First-principles data

## arsenic vacancy near the interface between Al2O3 and In-terminated InAs(001), 2.0 Å into the InAs from interface 1, the upper cation-terminated (001) face of InAs against Al2O3, at a site bonded to 4 In, Fermi level at the VBM of InAs, against grey As
HISS results
remark: one site in one model; includes a wider rearrangement of the stack; the defect moves or rebonds away from this site; not converged with the cell's size; not checked against measurements
defect formation energy E_f for q = +3: 0.35 eV
defect formation energy E_f for q = +2: 0.89 eV

## CH3-precovered (3.5 nm⁻²), Si-terminated NiSi2(111) with adsorbed CH2, periodic surface cell of 1.15 square nanometres
r²SCAN+rVV10//rev-vdW-DF2 results
remark: the same calculation in rev-vdW-DF2 missed its lab check on clean surfaces
formation energy relative to CH4(g) and H2(g): 1.12 eV
E_ads − E_ads(clean surface), positive if weaker: -0.01 eV

## fluorine substituting for oxygen in amorphous indium zinc oxide with In:Zn = 1:5, former O site (4 × Zn, originally 1.93, 1.99, 2.04, 2.07 Å), EF at CB edge, vs. 1/2 F2 and 1/2 O2
HSE results
remark: a learned potential made the glass; not checked against measurements; one site in one model
E^f (q = +1): -1.93 eV

## near-interface V_Ga at HfO2/GaN(0001), 3.5 Å into GaN off interface 1, the Ga polar face (0001) of GaN abutting HfO2, 4 N bonds, Fermi level at the valence-band edge of GaN, Ga referenced to α-Ga
HISS results
remark: one site in one model; the defect moves or rebonds away from this site; includes a wider rearrangement of the stack; not converged with the cell's size; an unsure charge correction; a hybrid's energy for a metal is a doubtful reference; not checked against measurements
defect formation energy E_f for q = +4: 0.90 eV

## Zn_Hf near the a-HfO2/a-InGaZnO4 interface, d = 0.5 Å from interface 2 (a-HfO2 side), 8-coordinated by O, EF = EV of a-InGaZnO4, reservoirs hcp Zn and hcp Hf
r²SCAN results
remark: one site in one model; not converged with the cell's size; not checked against measurements
defect formation energy E_f for q = 0: 9.61 eV

## V_O near the interfaces of a HfO2/SiO2 bilayer on Si(110), 1.9 Å into the amorphous SiO2 from interface 1, the upper (110) face of Si against SiO2, at a site bonded to 2 Si, Fermi level at the VBM of Si, against O2 molecules
HISS results
remark: one site in one model; not checked against measurements
defect formation energy E_f for q = 0: 5.24 eV

## near-interfacial oxygen vacancy in the SiO2/Ge(001) system, 4.0 Å into the amorphous SiO2 from interface 2, at a site bonded to 2 Si, Fermi level at the VBM of Ge, against O2 molecules
HISS results
remark: one site in one model; not checked against measurements
defect formation energy E_f for q = 0: 5.69 eV

## BH2 adsorbed on Ru(10-15) precovered with 11.8 B per nm², 1.35 nm² cell
optB88-vdW//rev-vdW-DF2 results
remark: the same calculation in rev-vdW-DF2 missed its lab check on clean surfaces
formation energy relative to BH3(g) and H2(g): -2.13 eV
E_ads − E_ads(clean surface), positive if weaker: 0.32 eV

## AlClI adsorbed on Al/Cu-terminated θ-CuAl2(101)
r²SCAN+rVV10//rev-vdW-DF2 results
remark: the same calculation in rev-vdW-DF2 missed its lab check
formation energy ΔEf with respect to solid aluminum and gaseous HCl, HI and H2: -3.25 eV

## interstitial O near the interface of SiO2 on the polar faces of 4H-SiC, 5.0 Å into the amorphous SiO2 from interface 2, the C face, (000-1), of 4H-SiC against SiO2, bonded to 2 Si at charge 0, bonded to 2 Si at charge -2, Fermi level at the VBM of 4H-SiC, against O2 molecules
HISS results
remark: one site in one model; includes a wider rearrangement of the stack; the defect moves or rebonds away from this site; not converged with the cell's size; its depth differs with its charge; not checked against measurements
defect formation energy E_f for q = -2: 6.19 eV

## CCHCHC(C)C on the (211) surface of iridium precovered with 3.7 oxygen atoms per nm², periodic surface cell of 1.09 square nanometres
optB88-vdW//rev-vdW-DF2 results
remark: the same calculation in rev-vdW-DF2 missed its lab check on clean surfaces
formation energy relative to CH4(g) and H2(g): 8.14 eV
E_ads − E_ads(clean surface), positive if weaker: 1.54 eV

## interstitial O near the interface of Al2O3 on cation-terminated In0.5Ga0.5As(001), 9.0 Å into the In0.5Ga0.5As from interface 2, the lower cation-terminated (001) face of In0.5Ga0.5As against Al2O3, bonded to 1 As + 1 Ga at charge 0, bonded to 2 Ga + 2 In at charge -2, Fermi level at the VBM of In0.5Ga0.5As, against O2 molecules
HSE results
remark: one site in one model; its depth differs with its charge; not checked against measurements
defect formation energy E_f for q = -2: 1.18 eV

## interstitial Si near the interface of Si4O5N2 on Si(001), 0.3 Å into the amorphous Si4O5N2 from interface 1, bonded to 1 N + 3 Si at charge +2, bonded to 1 O + 2 Si at charge -2, Fermi level at the VBM of Si, against Si
HISS results
remark: one site in one model; not checked against measurements
defect formation energy E_f for q = 0: 0.51 eV

## C2H5 adsorbed on Rh(111) precovered with 6.0 Cl per nm², 1.01 nm² cell
rev-vdW-DF2 results
remark: this method missed its lab check on clean surfaces
formation energy relative to CH4(g) and H2(g): 1.13 eV
E_ads − E_ads(clean surface), positive if weaker: 0.18 eV

## In_Hf near the a-HfO2/a-InGa3Zn2O8 interface, d = 5.7 Å from interface 1 (a-HfO2 side), 7-coordinated by O, EF = EV of a-InGa3Zn2O8, reservoirs tetragonal In and hcp Hf
HISS results
remark: one site in one model; a hybrid's energy for a metal is a doubtful reference; not checked against measurements
defect formation energy E_f for q = +1: 5.83 eV
defect formation energy E_f for q = 0: 8.60 eV
defect formation energy E_f for q = -1: 10.18 eV

## one F atom replacing one O atom in a-InGaZnO4 at a reduced density of 5.53 g/cm³, O site with d(O–Ga) = 1.90 Å, d(O–Zn) = 2.02, 2.12 Å and d(O–In) = 2.11 Å in the defect-free cell, εF at CBM, μ = ½E(F2) and ½E(O2)
DD-PBE0 results
remark: a learned potential made the glass; not checked against measurements; one site in one model; it settled at another place or with other bonds
E^f (q = +1): -0.62 eV

## interstitial fluorine in amorphous indium gallium zinc oxide (In:Ga:Zn = 1:3:2), site where it relaxes to a fluoride ion in the -1 charge state, F coordinated to Ga (2.00 Å) and In (2.24 Å), Fermi level at the CBM, relative to ½F2
DD-PBE0 results
remark: a learned potential made the glass; not checked against measurements; one site in one model
E^f (q = -1): -4.12 eV

## CCHCHC adsorbate on the Si termination of hexagonal MoSi2(10-11)
rev-vdW-DF2 results
remark: this method missed its lab check
formation energy relative to CH4(g) and H2(g): 4.86 eV

## CH3CH(CH3)NCH adsorbed on the (010) surface of NiSi with mixed Ni/Si termination (lattice parameters b < a < c)
r²SCAN+rVV10//rev-vdW-DF2 results
remark: the same calculation in rev-vdW-DF2 missed its lab check
formation energy w.r.t. CH4(g) + NH3(g) + H2(g): 2.59 eV

## N on O's site near the interface of amorphous Al2O3 on amorphous In3GaZn2O8, 0.1 Å into the amorphous In3GaZn2O8 from interface 1, at a site bonded to 1 Al + 1 Ga + 1 In, Fermi level at the VBM of amorphous In3GaZn2O8, against N2 molecules and O2 molecules
r²SCAN results
remark: one site in one model; includes a wider rearrangement of the stack; its depth differs with its charge; not checked against measurements
defect formation energy E_f for q = +2: 2.78 eV

## In-site P near the Al2O3/InP(001) interface with indium-terminated InP, 8.6 Å into the InP from interface 2, the lower cation-terminated (001) face of InP against Al2O3, at a site bonded to 4 P, Fermi level at the VBM of InP, against black P and tetragonal In
HSE results
remark: one site in one model; a hybrid's energy for a metal is a doubtful reference; not checked against measurements
defect formation energy E_f for q = +1: 1.77 eV
defect formation energy E_f for q = 0: 2.82 eV
defect formation energy E_f for q = -1: 4.53 eV

## atomic H adsorbed on Al/Rh-terminated RhAl(110) precovered with 8.9 O per nm², 1.01 nm² cell
r²SCAN+rVV10//rev-vdW-DF2 results
remark: the same calculation in rev-vdW-DF2 missed its lab check on clean surfaces; the surface itself rearranges; may include a further rebuilding of the surface
formation energy referenced to gas-phase H2: -0.41 eV
E_ads − E_ads(clean surface), positive if weaker: 0.20 eV

## SiH3 on the (321) surface of molybdenum precovered with 10.8 fluorine atoms per nm², periodic surface cell of 1.11 square nanometres
rev-vdW-DF2 results
remark: this method missed its lab check on clean surfaces; the layer rearranges into a higher form than its reference, and a lower one may exist
formation energy relative to SiH4(g) and H2(g): -0.78 eV
E_ads − E_ads(clean surface), positive if weaker: 1.65 eV

## interstitial H near the interface of pseudomorphic Ge on Si(001), 4.1 Å into the Si from interface 1, bonded to 2 Si at charge +1, bonded to 1 Si at charge -1, Fermi level at the VBM of Ge, against H2 molecules
HSE results
remark: one site in one model; not checked against measurements
defect formation energy E_f for q = 0: 1.81 eV
defect formation energy E_f for q = -1: 1.47 eV